Calculated properties

| Crystal | Symmetry | System | Theory | Remark | Result |
|---|---|---|---|---|---|
| monoclinic Sn<sub>2</sub>ZrS<sub>6</sub> | #12 | freestanding sheet, 1 layer | r²SCAN+D3(BJ) | - | E<sub>vac</sub> − E<sub>VBM</sub> 6.97 eV |
| orthorhombic MoW<sub>2</sub>Si<sub>6</sub> | #69 | - | MACE-MPA-0 (machine-learned potential) | without LO-TO splitting | highest phonon wavenumber at q = 0 (without LO–TO splitting) 397 1/cm |